Calculated properties

Crystal, Space group, Theory, Remark, Electron effective mass m* [m_0]
In4AlGa7P6As6, P1, LDA, doubtful: the gap is so narrow that the bands may be inverted, 0.05
scandium arsenate, P21/c, r²SCAN, -, 0.53